crystal; symmetry; case; method; remark; result
trigonal W₃CrFe₈; P3m1; -; PBE; doubtful; magnetization M 0.38 μ_B/atom
BaZrO2Se; P4/mmm; at 5 GPa; PBEsol; -; "unit-cell parameter a 4.216 Å; unit cell dimension c 5.186 Å; crystallographic density Dx 6.117 g/cm³; mean distance to the closest neighbouring atom 2.380 Å; smallest first-neighbour distance of selenium 2.593 Å; d_max from Se to its first coordination shell 2.593 Å"